Relaxed structures from a DFT study of a Si dangling bond (backed by three O) near the interface of SiO2 on Si0.5Ge0.5(001) strained to Si

They can include metastable forms and reference structures, such as a clean host or a free molecule. Learned potentials proposed many of the starting structures, and made any amorphous part.

A reaction's end (Ge44H7O69SSi89, net moment 1 μB), relaxed in r2SCAN:
210
Lattice="10.8886 0 0 0 10.8886 0 0.5626 0.159 30.5215" pbc="T T T"
O 2.866 8.165 0.126
O 8.384 2.679 0.244
Si 4.411 4.157 0.644
Si 1.69 7.096 0.586
Si 3.94 9.325 0.619
Si 1.335 1.251 0.708
Si 9.154 9.118 0.742
Si 7.285 1.557 0.757
Si 9.459 3.789 0.829
Si 7.514 7.361 0.754
Si 2.798 5.399 1.865
Ge 5.627 8.233 1.935
Si 8.327 5.505 1.989
Ge 0.149 8.245 1.969
Si 2.822 10.883 2.003
Ge 5.737 2.814 2.06
Si 8.281 10.831 2.11
Ge 0.105 2.632 2.174
Ge 4.21 6.769 3.301
Ge 4.229 1.395 3.359
Si 1.536 4.084 3.392
Ge 9.723 6.799 3.428
Si 1.502 9.562 3.435
Si 7.039 4.173 3.478
Si 6.885 9.558 3.478
Ge 9.62 1.27 3.56
Si 2.886 8.18 4.743
Si 2.895 2.77 4.788
Ge 5.564 5.442 4.83
Si 8.313 8.198 4.792
Si 8.331 2.771 4.861
Ge 0.179 5.4 4.851
Ge 0.151 10.817 4.93
Ge 5.541 10.903 4.87
Ge 1.557 1.389 6.226
Ge 6.971 1.399 6.249
Si 4.204 4.089 6.236
Ge 1.579 6.82 6.214
Ge 6.982 6.831 6.223
Si 4.165 9.515 6.219
Si 9.675 4.072 6.263
Si 9.62 9.489 6.272
Si 2.879 5.427 7.643
Si 8.308 5.413 7.621
Ge 0.158 8.172 7.642
Ge 5.586 8.219 7.636
Si 2.848 10.857 7.628
Si 8.298 10.87 7.645
Ge 0.171 2.748 7.67
Ge 5.592 2.777 7.658
Ge 4.19 1.361 9.017
Ge 9.659 6.769 9.034
Si 1.52 9.531 9.049
Ge 9.645 1.352 9.068
Si 1.559 4.086 9.058
Si 6.993 4.099 9.062
Ge 4.214 6.812 9.061
Si 6.958 9.553 9.056
Si 2.898 2.748 10.449
Si 8.309 8.173 10.396
Si 8.315 2.758 10.474
Ge 5.613 5.422 10.475
Ge 11.043 5.386 10.457
Si 2.864 8.212 10.454
Ge 11.034 10.845 10.48
Ge 5.561 10.895 10.451
Ge 1.55 6.783 11.85
Si 9.606 9.482 11.82
Ge 1.573 1.36 11.857
Ge 6.924 1.405 11.878
Si 4.232 4.075 11.871
Si 9.674 4.068 11.888
Ge 7.018 6.818 11.872
Si 4.18 9.574 11.86
Ge 10.967 8.117 13.215
Ge 5.597 8.247 13.205
Si 8.23 10.806 13.177
Ge 11.081 2.728 13.269
Si 2.919 5.414 13.259
Si 8.352 5.417 13.29
Si 2.875 10.89 13.326
Ge 5.572 2.797 13.376
Ge 9.617 1.244 14.506
Ge 4.281 6.85 14.628
Si 1.468 9.443 14.558
Si 1.603 4.076 14.661
Si 7.033 4.147 14.747
Si 6.929 9.539 14.678
Ge 4.184 1.397 14.826
Ge 9.653 6.777 14.769
Si 10.945 10.716 15.868
Si 8.389 2.656 15.967
Si 2.812 8.166 15.968
Ge 11.138 5.38 16.103
Ge 5.828 5.707 16.125
Si 8.278 8.233 16.091
Si 3.033 2.992 16.226
Ge 5.631 10.89 16.178
O 1.09 0.885 16.576
Si 10.091 3.599 17.259
Si 7.332 1.164 17.423
Si 4.245 4.598 17.364
Si 1.842 6.579 17.4
Si 3.988 9.606 17.352
Si 9.453 9.747 17.383
Si 0.819 1.991 17.73
O 2.311 2.648 17.717
Ge 6.956 7.176 17.782
O 3.079 5.631 17.913
O 8.426 10.926 17.921
H 3.074 10.556 18.047
O 5.031 3.974 18.648
H 9.651 3.991 18.61
O 6.831 2.012 18.725
O 1.128 7.207 18.723
O 10.013 8.96 18.715
Si 5.339 8.546 18.879
O 0.366 1.178 19.057
Si 6.339 3.4 19.396
O 7.558 4.479 19.451
O 9.614 6.407 19.473
Si 10.656 7.662 19.458
Si 8.03 6.031 19.671
O 5.949 9.823 19.737
O 4.72 7.51 20.001
Si 10.942 1.194 20.639
O 5.867 3.082 20.892
O 9.347 1.12 20.975
O 11.065 8.112 20.959
O 0.67 2.561 21.208
Si 5.653 10.369 21.241
O 4.675 0.761 21.3
O 7.778 6.346 21.262
O 0.729 10.745 21.277
O 3.27 2.932 21.493
Si 4.544 7.626 21.611
Si 4.732 2.319 21.744
O 1.595 4.916 21.919
Si 10.96 9.407 21.921
O 7.059 10.838 21.861
O 3.021 7.231 21.983
O 4.936 9.144 22.036
Si 8.613 0.22 22.12
Si 1.804 3.3 22.077
O 9.382 9.685 22.178
O 5.496 6.597 22.403
Si 7.001 6.092 22.671
Si 2.336 6.032 22.825
O 7.02 4.529 23.117
O 5.208 2.541 23.278
O 0.811 9.126 23.327
O 8.764 0.973 23.535
O 1.591 2.765 23.588
O 3.489 5.219 23.617
O 1.346 6.636 23.942
O 7.588 6.956 23.912
Si 6.228 3.499 24.098
H 4.827 10.839 24.055
H 2.042 3.202 24.32
Si 0.621 7.98 24.453
O 9.957 7.658 24.616
O 7.226 2.556 24.947
Si 8.129 1.216 24.993
H 1.902 0.364 25.055
O 5.387 4.388 25.161
Si 3.953 5.119 25.152
Si 8.545 7.194 25.194
O 7.258 10.798 25.432
O 2.802 4.191 25.829
O 4.054 6.587 25.808
S 3.006 10.938 25.757
O 1.191 8.461 25.875
O 9.368 1.468 26.002
O 8.716 5.801 26.02
O 8.007 8.366 26.188
O 5.491 8.824 26.204
Si 6.928 9.557 26.427
O 0.774 2.733 26.675
Si 4.557 7.684 26.89
Si 2.072 9.386 26.864
Si 10.175 2.261 27.149
Si 2.059 3.597 27.135
O 9.356 3.621 27.509
Si 8.967 5.201 27.504
O 3.261 8.46 27.49
O 3.115 2.67 27.923
O 5.292 4.181 27.928
O 6.938 10.189 27.927
O 5.388 6.862 28.024
O 1.099 9.964 28.021
O 1.638 4.846 28.059
O 5.396 1.472 28.241
O 10.177 6.052 28.201
O 7.599 5.387 28.338
O 10.369 1.201 28.367
Si 4.593 2.843 28.541
Si 6.014 5.48 28.602
Si 6.173 0.252 28.991
Si 0.588 5.565 29.05
Si 11.05 10.782 29.058
O 9.945 9.769 29.688
O 1.397 6.76 29.784
H 7.776 7.289 29.845
O 5.11 10.229 29.811
O 7.254 0.941 29.97
O 4.496 3.123 30.134
O 10.94 4.477 30.11
O 5.751 5.418 30.208
O 1.015 0.349 30.346
H 2.481 2.344 30.272

A reaction's end (Ge44H7O69SSi89, net moment 1 μB), relaxed in r2SCAN:
210
Lattice="10.8886 0 0 0 10.8886 0 0.5626 0.159 30.5215" pbc="T T T"
O 2.857 8.138 0.138
O 8.375 2.645 0.255
Si 4.395 4.124 0.637
Si 1.685 7.062 0.587
Si 3.93 9.298 0.627
Si 1.311 1.22 0.709
Si 7.276 1.524 0.772
Si 9.443 3.763 0.838
Si 7.49 7.328 0.766
Si 9.12 9.087 0.764
Si 2.795 5.375 1.87
Ge 5.612 8.21 1.948
Si 8.308 5.475 1.997
Ge 0.132 8.213 1.962
Si 2.807 10.859 2.002
Ge 5.717 2.782 2.057
Si 8.268 10.806 2.132
Ge 0.1 2.615 2.177
Ge 4.198 6.746 3.309
Ge 4.212 1.37 3.362
Si 1.528 4.066 3.396
Ge 9.707 6.774 3.429
Si 1.485 9.535 3.429
Si 7.018 4.144 3.477
Si 6.868 9.535 3.492
Ge 9.616 1.25 3.565
Si 2.871 8.16 4.744
Si 2.884 2.75 4.79
Ge 5.553 5.42 4.834
Si 8.302 8.176 4.796
Si 8.318 2.751 4.86
Ge 0.167 5.381 4.852
Ge 0.143 10.793 4.93
Ge 5.524 10.883 4.876
Ge 1.546 1.368 6.226
Ge 6.959 1.381 6.25
Si 4.191 4.07 6.237
Ge 1.565 6.803 6.215
Ge 6.971 6.811 6.225
Si 4.148 9.495 6.222
Si 9.661 4.054 6.261
Si 9.608 9.471 6.273
Si 2.868 5.411 7.642
Si 8.298 5.397 7.622
Ge 0.147 8.158 7.642
Ge 5.575 8.202 7.635
Si 2.836 10.842 7.63
Si 8.288 10.854 7.644
Ge 0.159 2.731 7.667
Ge 5.583 2.762 7.658
Ge 4.179 1.347 9.015
Ge 9.648 6.756 9.032
Si 1.507 9.518 9.048
Ge 9.633 1.338 9.066
Si 1.547 4.071 9.054
Si 6.982 4.086 9.061
Ge 4.203 6.798 9.06
Si 6.947 9.539 9.053
Si 2.888 2.737 10.446
Si 8.3 8.162 10.394
Ge 5.553 10.885 10.447
Si 8.305 2.747 10.471
Ge 5.603 5.411 10.473
Ge 11.034 5.375 10.453
Si 2.855 8.201 10.451
Ge 11.024 10.835 10.478
Ge 1.54 6.773 11.844
Si 9.595 9.473 11.818
Ge 1.562 1.351 11.853
Ge 6.914 1.397 11.874
Si 4.222 4.064 11.867
Si 9.664 4.059 11.882
Ge 7.008 6.809 11.868
Si 4.17 9.566 11.854
Ge 10.96 8.11 13.208
Ge 5.59 8.244 13.197
Si 8.22 10.8 13.173
Ge 11.071 2.723 13.262
Si 2.912 5.408 13.253
Si 8.344 5.411 13.284
Si 2.867 10.883 13.32
Ge 5.564 2.789 13.373
Ge 9.607 1.243 14.499
Ge 4.272 6.848 14.618
Si 1.461 9.438 14.551
Si 1.593 4.072 14.652
Si 7.024 4.144 14.741
Si 6.917 9.537 14.672
Ge 4.176 1.389 14.822
Ge 9.645 6.773 14.76
Si 10.94 10.717 15.857
Si 8.38 2.655 15.962
Si 2.808 8.164 15.962
Ge 11.132 5.381 16.093
Ge 5.824 5.713 16.113
Si 8.273 8.235 16.078
Si 3.026 2.991 16.213
Ge 5.619 10.882 16.181
O 1.09 0.883 16.563
Si 10.087 3.599 17.246
Si 4.24 4.6 17.342
Si 7.324 1.161 17.418
Si 1.838 6.577 17.39
Si 3.98 9.594 17.361
Si 9.449 9.749 17.367
Si 0.814 1.993 17.712
O 2.307 2.648 17.706
Ge 6.954 7.184 17.771
O 3.077 5.63 17.903
O 8.421 10.925 17.912
H 3.062 10.545 18.05
O 5.033 3.967 18.615
H 9.663 3.988 18.603
O 6.831 2.008 18.724
O 1.131 7.208 18.713
O 10.014 8.962 18.695
Si 5.35 8.552 18.889
O 11.233 1.186 19.036
Si 6.345 3.411 19.368
O 7.568 4.484 19.403
Si 10.66 7.671 19.445
O 9.618 6.417 19.468
Si 8.033 6.035 19.648
O 5.954 9.852 19.719
O 4.782 7.523 20.045
Si 10.947 1.241 20.623
O 5.873 3.134 20.87
O 11.076 8.143 20.937
O 9.358 1.192 20.994
O 0.696 2.622 21.138
O 7.764 6.333 21.236
Si 5.66 10.42 21.215
O 4.672 0.807 21.258
O 0.725 10.79 21.266
O 3.28 2.983 21.509
Si 4.743 2.36 21.717
Si 4.593 7.678 21.653
O 7.058 10.916 21.829
O 1.617 4.992 21.877
Si 10.951 9.444 21.89
Si 1.799 3.372 22.038
O 3.067 7.286 22.012
O 4.967 9.208 22.045
Si 8.614 0.26 22.106
O 9.366 9.714 22.117
O 5.547 6.676 22.483
Si 7.047 6.116 22.68
Si 2.352 6.084 22.82
O 7.035 4.558 23.143
O 5.254 2.552 23.241
O 0.781 9.17 23.302
O 1.51 2.86 23.544
O 8.759 0.953 23.551
O 3.482 5.24 23.616
O 1.35 6.692 23.926
O 7.742 6.972 23.868
Si 6.241 3.508 24.1
H 1.984 3.25 24.289
H 2.503 0.841 24.438
Si 0.679 8.056 24.464
O 10.041 7.736 24.799
S 3.746 0.582 24.881
Si 8.106 1.195 25.002
O 7.23 2.556 24.95
O 5.371 4.372 25.158
Si 3.939 5.107 25.151
Si 8.596 7.209 25.221
O 7.204 10.789 25.425
O 2.774 4.188 25.815
O 4.053 6.563 25.832
O 1.39 8.602 25.793
O 9.338 1.419 26.026
O 8.725 5.799 26.027
O 7.959 8.352 26.185
O 5.442 8.822 26.237
Si 6.89 9.547 26.428
H 2.818 10.593 26.472
O 0.786 2.655 26.648
Si 4.56 7.642 26.927
Si 2.128 9.372 26.999
Si 10.182 2.215 27.141
Si 2.058 3.54 27.11
O 9.393 3.596 27.488
Si 8.988 5.172 27.499
O 3.26 8.357 27.591
O 3.129 2.611 27.875
O 5.305 4.142 27.925
O 6.938 10.169 27.93
O 5.436 6.819 28.023
O 1.627 4.761 28.07
O 1.054 9.868 28.101
O 10.198 6.026 28.194
O 5.4 1.441 28.26
O 7.625 5.327 28.348
O 10.377 1.166 28.371
Si 4.588 2.81 28.53
Si 6.04 5.431 28.604
Si 6.172 0.219 29.003
Si 0.595 5.516 29.051
Si 11.006 10.741 29.096
O 9.874 9.753 29.712
O 1.418 6.705 29.777
O 5.106 10.193 29.817
H 7.755 7.264 29.855
O 7.252 0.899 29.988
O 4.449 3.11 30.119
O 10.918 4.452 30.118
H 2.441 2.277 30.229
O 5.763 5.371 30.208
O 0.957 0.306 30.395

A reaction's end (Ge44H7O69SSi89, net moment 1 μB), relaxed in r2SCAN:
210
Lattice="10.8886 0 0 0 10.8886 0 0.5626 0.159 30.5215" pbc="T T T"
Si 1.77 0.992 0.108
O 2.896 8.161 0.14
O 8.432 2.664 0.252
Si 4.379 4.131 0.638
Si 1.711 7.093 0.582
Si 7.318 1.55 0.741
Si 9.151 9.093 0.719
Si 3.993 9.295 0.656
Si 9.518 3.758 0.838
Si 7.526 7.327 0.76
Si 2.801 5.395 1.876
Ge 0.152 8.239 1.95
Si 2.826 0.014 1.98
Ge 5.748 2.802 2.028
Si 8.36 5.478 1.996
Ge 5.656 8.19 1.975
Si 8.293 10.811 2.094
Ge 0.137 2.646 2.244
Ge 4.239 1.4 3.342
Ge 4.215 6.749 3.32
Si 1.553 4.102 3.426
Ge 9.736 6.799 3.427
Si 1.497 9.575 3.403
Si 7.046 4.155 3.463
Si 6.904 9.552 3.485
Ge 9.631 1.241 3.553
Si 2.887 8.192 4.728
Si 2.917 2.772 4.794
Ge 5.579 5.422 4.834
Si 8.33 8.195 4.799
Si 8.337 2.76 4.852
Ge 0.186 5.416 4.873
Ge 0.16 10.804 4.933
Ge 5.545 10.901 4.86
Ge 1.568 1.384 6.219
Ge 6.975 1.393 6.248
Si 4.219 4.082 6.248
Ge 1.589 6.839 6.222
Ge 6.993 6.823 6.22
Si 4.17 9.514 6.211
Si 9.679 4.065 6.256
Si 9.631 9.482 6.283
Si 2.888 5.43 7.642
Si 8.314 5.405 7.622
Ge 5.591 8.213 7.627
Si 2.854 10.853 7.626
Si 8.303 10.866 7.645
Ge 0.178 2.742 7.664
Ge 5.602 2.769 7.669
Ge 0.166 8.174 7.658
Ge 4.194 1.353 9.02
Ge 9.664 6.762 9.036
Ge 9.65 1.349 9.066
Si 1.564 4.084 9.052
Si 7.001 4.094 9.067
Ge 4.222 6.811 9.062
Si 1.529 9.534 9.056
Si 6.962 9.546 9.052
Si 2.901 2.745 10.447
Si 8.312 8.167 10.395
Si 8.322 2.753 10.477
Ge 5.618 5.419 10.476
Ge 11.048 5.378 10.458
Si 2.871 8.209 10.457
Ge 11.039 10.846 10.483
Ge 5.566 10.887 10.451
Ge 1.554 6.778 11.849
Si 9.609 9.478 11.818
Ge 1.575 1.36 11.86
Ge 6.928 1.399 11.877
Si 4.235 4.071 11.87
Si 9.679 4.063 11.891
Ge 7.021 6.815 11.874
Si 4.185 9.569 11.864
Ge 10.969 8.111 13.212
Ge 5.599 8.242 13.208
Si 8.232 10.8 13.176
Ge 11.083 2.725 13.274
Si 2.922 5.409 13.26
Si 8.355 5.413 13.292
Si 2.877 10.887 13.326
Ge 5.575 2.793 13.374
Ge 9.617 1.24 14.506
Ge 4.281 6.845 14.63
Si 1.468 9.438 14.555
Si 1.605 4.073 14.663
Si 7.034 4.142 14.747
Si 6.931 9.534 14.678
Ge 4.186 1.395 14.825
Ge 9.655 6.773 14.769
Si 10.945 10.711 15.866
Si 8.389 2.652 15.969
Si 2.809 8.161 15.968
Ge 11.139 5.377 16.105
Ge 5.828 5.701 16.125
Si 8.279 8.228 16.092
Si 3.035 2.988 16.227
Ge 5.632 10.886 16.177
O 1.093 0.883 16.566
Si 10.092 3.594 17.26
Si 3.987 9.602 17.347
Si 7.331 1.159 17.424
Si 4.244 4.595 17.366
Si 1.839 6.576 17.404
Si 9.454 9.743 17.382
Si 0.821 1.984 17.726
O 2.313 2.641 17.718
Ge 6.957 7.168 17.783
O 3.079 5.629 17.915
O 8.426 10.922 17.92
H 3.075 10.552 18.045
O 5.029 3.97 18.649
H 9.653 3.986 18.611
O 6.826 2.004 18.727
O 1.124 7.2 18.728
O 10.011 8.954 18.714
Si 5.338 8.542 18.872
O 0.365 1.161 19.046
Si 6.335 3.392 19.399
O 7.556 4.469 19.454
O 9.609 6.404 19.482
Si 10.652 7.658 19.462
Si 8.026 6.022 19.676
O 5.945 9.823 19.728
O 4.721 7.516 20.003
Si 10.935 1.191 20.627
O 5.857 3.072 20.893
O 9.338 1.119 20.956
O 11.058 8.115 20.961
O 0.657 2.567 21.18
Si 5.644 10.37 21.229
O 4.656 0.754 21.295
O 7.766 6.333 21.265
O 0.72 10.749 21.279
O 3.256 2.93 21.481
Si 4.538 7.638 21.612
Si 4.714 2.312 21.737
O 7.047 10.846 21.85
O 1.588 4.925 21.883
Si 10.95 9.411 21.923
O 3.012 7.244 21.971
O 4.933 9.155 22.042
Si 8.601 0.226 22.104
Si 1.787 3.309 22.053
O 9.37 9.691 22.174
O 5.486 6.609 22.407
Si 6.984 6.082 22.672
Si 2.325 6.037 22.798
O 6.981 4.518 23.113
O 5.183 2.513 23.276
O 0.797 9.126 23.329
O 8.743 0.99 23.513
O 1.559 2.786 23.566
O 3.48 5.22 23.586
O 1.334 6.63 23.918
O 7.579 6.933 23.917
Si 6.192 3.486 24.095
H 2.002 3.23 24.298
Si 0.613 7.97 24.445
O 9.949 7.643 24.601
O 7.195 2.551 24.945
Si 8.103 1.214 24.973
Si 3.923 5.12 25.127
H 1.875 0.463 25.18
O 5.346 4.369 25.158
Si 8.541 7.184 25.192
O 7.228 10.79 25.392
S 3.026 10.876 25.691
O 2.75 4.209 25.789
O 4.039 6.587 25.784
O 1.18 8.428 25.875
O 9.344 1.473 25.975
O 8.717 5.803 26.035
O 8.007 8.369 26.169
O 5.486 8.812 26.206
Si 6.923 9.555 26.406
O 0.755 2.718 26.668
Si 2.072 9.374 26.84
Si 4.548 7.668 26.881
Si 10.15 2.252 27.132
Si 2.038 3.598 27.105
O 9.346 3.615 27.509
Si 8.963 5.196 27.517
O 3.254 8.447 27.483
O 3.116 2.674 27.86
O 5.31 4.13 27.939
O 6.961 10.198 27.897
O 1.631 4.843 28.041
O 5.369 6.822 28.005
O 1.089 9.972 27.982
O 10.172 6.041 28.225
O 10.319 1.168 28.328
O 5.38 1.436 28.278
O 7.592 5.38 28.347
Si 4.569 2.81 28.54
Si 6.004 5.45 28.597
Si 6.212 0.233 28.996
Si 11.006 10.753 29.019
Si 0.601 5.561 29.051
H 3.219 0.74 29.516
O 9.922 9.722 29.655
O 1.426 6.754 29.774
O 7.309 0.959 29.931
H 7.752 7.259 29.859
O 5.243 10.155 29.863
O 4.403 3.107 30.134
O 10.979 4.472 30.121
O 5.72 5.387 30.199
O 0.927 0.358 30.328
H 2.082 2.596 30.515

A reaction's end (Ge44H7O69SSi89, net moment 1 μB), relaxed in r2SCAN:
210
Lattice="10.8886 0 0 0 10.8886 0 0.5626 0.159 30.5215" pbc="T T T"
O 2.861 8.148 0.139
O 8.374 2.657 0.255
Si 4.393 4.138 0.624
Si 1.687 7.074 0.586
Si 3.932 9.309 0.628
Si 1.315 1.224 0.7
Si 7.279 1.534 0.769
Si 9.442 3.775 0.837
Si 7.494 7.34 0.763
Si 9.125 9.099 0.757
Si 2.796 5.385 1.866
Ge 5.615 8.22 1.946
Ge 5.714 2.794 2.047
Si 8.307 5.487 1.996
Ge 0.133 8.223 1.96
Si 2.808 10.869 2.002
Si 8.271 10.815 2.128
Ge 0.103 2.622 2.169
Ge 4.199 6.755 3.307
Ge 4.213 1.381 3.359
Si 1.529 4.073 3.392
Ge 9.708 6.785 3.428
Si 1.485 9.544 3.428
Si 7.015 4.153 3.473
Si 6.87 9.545 3.49
Ge 9.618 1.26 3.56
Si 2.871 8.168 4.742
Si 2.884 2.759 4.788
Ge 0.168 5.388 4.849
Ge 5.552 5.428 4.832
Si 8.302 8.185 4.795
Si 8.318 2.759 4.856
Ge 0.142 10.802 4.929
Ge 5.525 10.892 4.873
Ge 1.545 1.376 6.225
Ge 6.959 1.389 6.248
Si 4.19 4.078 6.237
Ge 1.564 6.81 6.213
Ge 6.97 6.818 6.224
Si 4.148 9.504 6.22
Si 9.66 4.062 6.258
Si 9.608 9.479 6.272
Si 2.866 5.418 7.642
Si 8.297 5.404 7.621
Ge 0.146 8.164 7.641
Ge 5.573 8.209 7.633
Si 2.835 10.848 7.629
Si 8.286 10.861 7.644
Ge 0.157 2.738 7.665
Ge 5.581 2.769 7.657
Ge 4.177 1.354 9.015
Ge 9.646 6.763 9.032
Si 1.506 9.524 9.048
Ge 9.631 1.344 9.066
Si 1.544 4.078 9.054
Si 6.981 4.092 9.061
Ge 4.201 6.804 9.06
Si 6.945 9.545 9.053
Si 2.885 2.742 10.446
Si 8.297 8.168 10.394
Ge 5.55 10.89 10.448
Si 8.303 2.752 10.472
Ge 5.6 5.416 10.474
Ge 11.031 5.38 10.454
Si 2.852 8.206 10.452
Ge 11.021 10.84 10.479
Ge 1.537 6.777 11.845
Si 9.592 9.478 11.819
Ge 1.559 1.357 11.854
Ge 6.912 1.401 11.875
Si 4.219 4.069 11.869
Si 9.66 4.065 11.884
Ge 7.005 6.815 11.869
Si 4.167 9.571 11.856
Ge 10.956 8.113 13.211
Ge 5.585 8.248 13.199
Si 8.217 10.804 13.175
Ge 11.067 2.727 13.265
Si 2.907 5.411 13.256
Si 8.34 5.415 13.287
Si 2.863 10.888 13.322
Ge 5.561 2.793 13.375
Ge 9.602 1.247 14.503
Ge 4.268 6.852 14.62
Si 1.456 9.442 14.553
Si 1.588 4.075 14.656
Si 7.021 4.147 14.743
Si 6.912 9.54 14.675
Ge 4.171 1.394 14.825
Ge 9.641 6.776 14.764
Si 10.934 10.72 15.859
Si 8.376 2.658 15.968
Si 2.802 8.167 15.964
Ge 11.126 5.38 16.099
Ge 5.818 5.714 16.115
Si 8.267 8.238 16.081
Si 3.021 2.992 16.218
Ge 5.615 10.886 16.184
O 1.085 0.885 16.565
Si 10.083 3.598 17.255
Si 4.234 4.603 17.347
Si 7.317 1.166 17.424
Si 1.832 6.58 17.392
Si 3.975 9.597 17.362
Si 9.442 9.754 17.371
Si 0.811 1.989 17.72
O 2.303 2.647 17.712
Ge 6.949 7.182 17.774
O 3.072 5.635 17.907
O 8.415 10.929 17.918
H 3.059 10.547 18.056
O 5.025 3.972 18.623
H 9.656 3.989 18.611
O 6.82 2.01 18.732
O 1.123 7.213 18.714
O 10.004 8.964 18.699
Si 5.344 8.552 18.889
O 0.351 1.17 19.042
Si 6.333 3.413 19.379
O 7.558 4.485 19.417
Si 10.652 7.674 19.448
O 9.611 6.418 19.472
Si 8.027 6.036 19.654
O 5.949 9.85 19.723
O 4.773 7.532 20.052
Si 10.953 1.234 20.629
O 5.855 3.132 20.879
O 11.071 8.147 20.938
O 9.364 1.184 20.997
O 0.702 2.62 21.13
O 7.76 6.339 21.242
Si 5.666 10.418 21.218
O 4.671 0.799 21.282
O 0.733 10.789 21.288
O 3.275 2.961 21.566
Si 4.747 2.353 21.749
Si 4.588 7.68 21.659
O 7.065 10.906 21.831
O 1.627 4.996 21.856
Si 10.954 9.438 21.905
Si 1.786 3.378 22.05
O 3.062 7.298 22.024
Si 8.619 0.26 22.115
O 4.961 9.214 22.061
O 9.372 9.716 22.139
O 5.543 6.68 22.485
Si 7.043 6.12 22.686
Si 2.348 6.082 22.818
O 7.035 4.562 23.148
O 5.288 2.523 23.262
O 0.792 9.148 23.308
H 2.91 0.275 23.371
O 8.753 0.967 23.554
O 1.441 2.896 23.552
O 3.485 5.236 23.604
O 1.343 6.674 23.927
O 7.728 6.98 23.875
Si 6.253 3.507 24.111
H 1.931 3.256 24.3
Si 0.684 8.042 24.481
S 3.084 0.427 24.698
H 4.155 10.507 24.705
O 10.036 7.732 24.785
Si 8.115 1.206 25.012
O 7.251 2.575 24.974
Si 3.941 5.114 25.141
O 5.365 4.365 25.157
Si 8.595 7.212 25.222
O 7.2 10.803 25.427
O 2.768 4.21 25.811
O 4.073 6.575 25.805
O 1.387 8.553 25.823
O 9.352 1.412 26.031
O 8.717 5.802 26.027
O 7.964 8.359 26.186
O 5.443 8.841 26.207
Si 6.897 9.554 26.428
O 0.791 2.672 26.651
Si 4.567 7.651 26.912
Si 2.165 9.418 26.966
Si 10.191 2.22 27.145
Si 2.067 3.552 27.11
O 9.392 3.598 27.482
Si 8.997 5.175 27.496
O 3.272 8.352 27.586
O 3.157 2.609 27.834
O 5.325 4.151 27.916
O 6.935 10.166 27.932
O 5.466 6.83 27.993
O 1.654 4.756 28.097
O 1.057 9.885 28.075
O 10.219 6.025 28.172
O 5.416 1.45 28.25
O 10.386 1.183 28.381
O 7.643 5.334 28.361
Si 4.603 2.821 28.516
Si 6.054 5.444 28.595
Si 6.177 0.227 29.003
Si 0.605 5.524 29.05
Si 11.021 10.746 29.084
O 9.884 9.761 29.705
O 1.418 6.717 29.778
O 5.108 10.21 29.821
H 7.756 7.276 29.853
O 7.26 0.907 29.983
O 4.446 3.125 30.102
O 10.912 4.469 30.117
H 2.444 2.281 30.217
O 5.756 5.389 30.196
O 0.967 0.303 30.392
